Simulation summary

HSE06 on r²SCAN geometries predicts that a Ga atom (neighbours O at 1.85, 1.90, 1.94, 1.97 and 2.08 Å; nearest metal Ga at 2.91 Å; 5.39 Å from the defect) at an O vacancy (charge +1; the missing O was bonded to 2 Ga and 2 Zn; nearest metals Ga at 2.2 Å, Ga at 2.3 Å, Zn at 2.4 Å, Zn at 2.6 Å and Ga at 3.5 Å) in a-GaZnO (Ga:Zn = 2:1) (remark: not checked against measurements; a learned potential made the glass; this method's Ga and In couplings were 30 to 70% too small in two measured radicals; the isotropic part lacks core polarization; this form is never the stable one in HSE06) has an A_iso(⁶⁹Ga) of 41.6 MHz, a principal hyperfine parameter Aii(⁶⁹Ga), smallest by absolute value of 40.2 MHz, a ⁶⁹Ga hyperfine tensor eigenvalue of second-largest magnitude of 40.4 MHz and a largest-magnitude principal value of the ⁶⁹Ga hyperfine tensor of 44.4 MHz.
LDA predicts that monoclinic Hf₀.₅Zr₀.₅O₂, space group P21/c, with Ti substituted on 12.5% of the cation sublattice (epitaxially strained to the (001) plane of the polar phase at +2% biaxial strain, in its own lowest-energy orientation, single Hf₁₄Zr₁₄Ti₄O₆₄ SQS) (remark: not checked against measurements) has a shortest axis of the pseudocubic unit cell of 5.052 Å, a second-longest pseudocubic lattice parameter of 5.053 Å and a long-axis lattice parameter of the pseudocubic cell of 5.275 Å.
HSE06 on r²SCAN+rVV10 geometries predicts that a theta-Al₂O₃ (100) slab model (space group C2/m, 5 cation layers, no substrate) (11.8 x 2.9 x 5.6 Å reference cell for hkl, uncovered surfaces) (remark: not checked against measurements) has a specific surface energy (mean of both faces) of 0.98 J m⁻², an energy relative to the bulk α (corundum, R-3c) phase of 244.1 meV per cation, an energy of the crystal that it was cut from relative to the bulk α (corundum, R-3c) phase of 44.9 meV per cation and an abs. face-to-face vacuum-level offset of 2.67 eV.
LAK with a full core hole on r²SCAN geometries predicts that an O atom (neighbours Ga at 1.88 Å (which has 3 O), In at 2.12 Å (6 O), In at 2.17 Å (6 O); 3.1 Å from the defect) at an O vacancy (charge 0; the missing O was bonded to 1 In and 2 Ga; nearest metals Ga at 1.5 Å, Ga at 1.6 Å, In at 2.3 Å, In at 3.5 Å and Ga at 3.6 Å) in a-InGaO (In:Ga = 1:1) (remark: such values missed their lab check; a learned potential made the glass; includes a lasting rearrangement of the glass) has a shift in the O K-edge absorption threshold with respect to the same atom without the defect of -0.26 eV and an O K-edge XAS spectral centroid relative to that of the same atom in the absence of the defect of 0.08 eV.
B2GP-PLYP-D3(BJ)//ωB97X-D3(BJ) predicts that the gas-phase dissociative electron attachment e⁻ + ZrCl(NMe2) → Zr(NMe2)⁻ + Cl (remark: not checked against measurements; a ground state's spin is unsure; spin-contaminated) has a 0 K thermochemical limit for the reaction of 4.94 eV.
B3LYP-D4/C-PCM predicts that the third intermediate in the aqueous cleavage of the Si-N bond of Si(NH2)3-NHSi(CH3)3 (a cluster model of SiCN) by acid hydrolysis with H3O⁺ (3 further explicit waters, etchant at 1 mol/L, associative path; at this point: adduct) has a length of the Si–N bond to the leaving group of 1.754 Å, a Si-O bond length (entering group) of 1.657 Å and an angle between the newly formed bond and the leaving-group bond of 114 deg.
HSE06 gives a pair made of magnesium replacing zinc and the oxygen self-interstitial (Mg_Zn–Oᵢ) in monoclinic InGaZnO₄ (space group P2/m) (Ga and Zn ordered in rows, charge +1, spin 1/2, about Cs symmetry, nucleus: Mg with 6 O at 1.97 to 2.13 Å, part of the defect, 2.12 Å from the atom with the most spin) a ²⁵Mg quadrupolar coupling constant CQ of 4.75 MHz, an asymmetry parameter η of 0.83, a N↑ − N↓ in the atom's Voronoi cell of -0.004 electrons, a l = 0 projected spin population in the atom's PAW sphere of -0.001 electrons and a p-projected spin magnetization within the atom's PAW sphere of -0.002 electrons.
RPBE//r²SCAN+rVV10 predicts that the ligand transfer O* + Hhfac → O-H* + hfac*, which hands hfac to a top Si atom (originally bonded to 4 O) on amorphous SiO₂ with 1.4 free OH groups per square nanometre (cell area 1.45 nm²) (remark: not checked against measurements; one patch of a glass that a learned potential made; the site is in a strained three-membered ring; the surface is metastable, as it has a lower form) has an energy of adsorption before the reaction step (negative if bound) of 0.10 eV.
B2GP-PLYP-D3(BJ)//ωB97X-D3(BJ) predicts that the EI fragmentation CoH(CO)₃ + e⁻ → [CO]⁺ + CoH(CO)₂ + 2e⁻ (gas phase) (remark: not checked against measurements; the double hybrid and the other functionals disagree) has a 0 K thermochemical limit for the reaction of 16.57 eV.
ωB97M-V/SMD//B3LYP-D4 gives the second transition state in the aqueous cleavage of the Si-O bond of SiF3-OSi(NH2)3 (a cluster model of silicon oxynitride) by acid hydrolysis with H3O⁺ (3 further explicit waters, etchant at 1 mol/L, associative path; at this point: H transfer) a Wiberg bond order between the central Si and the leaving O of 0.66, an IAO-derived charge of the silicon center of 2.02 e and a leaving-oxygen IAO charge of -1.02 e.
ωB97M-V//r²SCAN+rVV10 gives the reaction Ga(acnac)2* + Hacnac(g) → Ga(acnac)3* + H* (on O) (acnac = 4-iminopent-2-en-2-olate) at a top Ga atom (originally bonded to 3 O) on bare (010) surface of β-Ga₂O₃ (cell area 1.37 nm²) (remark: not checked against measurements; a state may be metastable; crowded by its periodic images; the surface is metastable, as it has a lower form) a reaction energy of ligand uptake of -1.26 eV.
ωB97M-V//ωB97X-D3(BJ) predicts that fragmentation of a free BeCl molecule into atomic beryllium and the Cl⁻ anion upon electron capture (remark: not checked against measurements) has a 0 K thermochemical limit for the reaction of 0.27 eV.
r²SCAN gives an O atom (bonded to 1 In and 3 Zn; 3.01 Å from the defect) at an O vacancy holding one H (charge -1; as H on metal; the missing O was bonded to 4 Zn; nearest metals Zn at 1.8 Å, Zn at 1.9 Å, Zn at 2.2 Å, Zn at 2.8 Å and Zn at 3.4 Å) in a-InZnO (In:Zn = 1:5) (remark: such values missed their lab check; a learned potential made the glass; it may ionize in a larger cell; metals trap two of the electrons, and in HSE06 such forms are almost never as stable as charge +1) a ¹⁷O quadrupolar coupling constant C_Q of -1.80 MHz and an electric field gradient asymmetry parameter of 0.44.
ωB97M-V/SMD//B3LYP-D4 gives the second intermediate in the aqueous cleavage of the Si-O bond of Si(OSiH3)F2-OSiH3 (a cluster model of SiO2) by HF (4 further explicit waters, etchant at 1 mol/L, associative path; at this point: adduct) a Wiberg bond order between the central Si and the leaving O of 0.51, an IAO-derived charge of the silicon center of 1.93 e and a leaving-oxygen IAO charge of -0.98 e.
harmonic transition-state theory on optB88-vdW//rev-vdW-DF2 gives MoOCl₄* → MoOCl₃* + Cl* on Mo(110) precovered with 5.3 Cl/nm² (A = 1.12 nm²) (remark: the same calculation in rev-vdW-DF2 missed its lab check on clean surfaces' barriers; the layer rearranges into a higher form than its reference, and a lower one may exist; it may split as it lands) a log10 of the rate constant of the forward reaction in s⁻¹ at 200 °C of 8.9, a log10 of the rate constant of the forward reaction in s⁻¹ at 300 °C of 9.5, a log10 of the rate constant of the forward reaction in s⁻¹ at 400 °C of 10.0 and a 300 °C reverse rate constant per site at unit coverages, log10(k/s⁻¹) of 4.3.
r²SCAN+rVV10 predicts that a shorted capacitor of polar (Pca21) Hf0.5Zr0.5O2 (001) between Mo(110) electrodes (8 cation planes thick, ordered alloy, bcc Mo strained to fit the film, abrupt single-domain model, polarization counted from cubic fluorite, with 1/2 N added for each outermost cation at its top interface, polarized toward the top interface, planes counted from the interface that the polarization points away from) (remark: not checked against measurements) has an average atoms-in-molecules (AIM) charge per cation in cation layer 7 of 2.66 e and an average atoms-in-molecules (AIM) charge per cation in cation layer 8 of 2.46 e.
rev-vdW-DF2 gives CH* on I-precovered Rh(111), 6.0 I nm⁻² (A = 1.01 nm²) a net adsorbate charge (Bader partitioning of the electron density) of -0.26 e, a ΔΦ_ads of -0.02 eV and a highest harmonic wavenumber of the adsorbate of 2960 cm-1.
binary-encounter-Bethe (BEB) theory on Hartree-Fock orbitals with an ωB97M-V threshold predicts that gaseous MoO2Br2 (name: dibromodioxomolybdenum) (remark: not checked against measurements; Hartree-Fock's electronic state may differ from DFT's) has a total electron impact ionisation cross-section at 100 eV of 12.6 Å², a total electron impact ionisation cross-section at 200 eV of 10.2 Å², a total electron impact ionisation cross-section at 500 eV of 6.09 Å² and a total electron impact ionisation cross-section at 1000 eV of 3.73 Å².
PBE0-D3(BJ) on r²SCAN+rVV10 geometries predicts that one N2 molecule in hydrogenated amorphous carbon (a-C:H) with 36% H (modelled as C96H54) (remark: not checked against measurements; the glass is a bond-switching model; for the intact gas, which may also react with the glass) has a median permeation activation energy EP (5 cells, maximum along the most favorable pathway through the glass, measured from the free gas) of 1.85 eV and an energy barrier for diffusion along the easiest path through the glass (highest point minus lowest-energy site, median of 5 supercells) of 1.68 eV.
detailed balance with unit sticking on optB88-vdW//rev-vdW-DF2 predicts that Co(tmeda)Cl2 adsorbed on Si-terminated CoSi2(111) (tmeda: tetramethylethylenediamine) (remark: the same calculation in rev-vdW-DF2 missed its lab check on binding energies; some starts fell apart, so it may be short-lived) has a common logarithm of the desorption rate coefficient k_des in s⁻¹ at 200 °C of -2.9, a common logarithm of the desorption rate coefficient k_des in s⁻¹ at 300 °C of 0.6 and a common logarithm of the desorption rate coefficient k_des in s⁻¹ at 400 °C of 3.1.
ωB97X-D3(BJ) predicts that gaseous InMe(acac)⁻ (singlet, anion of: (acetylacetonato)(methyl)indium) has a ZPE correction of 3.952 eV.
HSE06 predicts that a pair made of a vacant germanium site and fluorine at an interstitial site (Va_Ge–Fᵢ) in zinc-blende Si₀.₅Ge₀.₅ (an ordered alloy, charge -1, spin 1, about Cs symmetry, nucleus: Ge with 3 Si at 2.39 to 2.42 Å, with the most spin, mean of 3 alike) (remark: the isotropic part lacks core polarization) has a smallest-magnitude principal value of the ⁷³Ge hyperfine tensor of -110 MHz, a ⁷³Ge principal hyperfine coupling constant of intermediate magnitude of -110 MHz and a germanium-73 hyperfine interaction along the principal axis of strongest coupling of -132 MHz.
ωB97M-V/C-PCM//B3LYP-D4 predicts that the aqueous cleavage of the Si-N bond of Si(NH2)2(OH)-NH2 (a cluster model of silicon nitride) by HF (3 further explicit waters, etchant at 1 mol/L, associative path) (remark: this method missed its lab check) has a Gibbs energy change ΔG for forming the prereaction complex from the separated reactants at 25 °C of -7.1 kJ/mol, a ΔG of TS1 for Si-F bond formation at 25 °C with respect to the separate reactants of 21.7 kJ/mol, a Gibbs free energy of the first intermediate (adduct) relative to the separated reactants at 25 °C of -43.2 kJ/mol, a Gibbs energy ΔG of the 2nd intermediate (addition complex) relative to the infinitely separated reactants at 25 °C of -42.7 kJ/mol, a ΔG of TS2 vs. separated reactants (Si–N cleavage, 25 °C) of -30.2 kJ/mol and a ΔGPC relative to isolated reactants (T = 25 °C) of -91.2 kJ/mol.
HSE06 gives ruthenium at an interstitial site (Ruᵢ) in GaP a r_min(Ru–Ga), charge state q = +2 of 2.54 Å, a r_min(Ru–Ga), charge state q = +1 of 2.50 Å, a r_min(Ru–Ga), charge state q = 0 of 2.48 Å and a r_min(Ru–P), charge state q = -2 of 2.36 Å.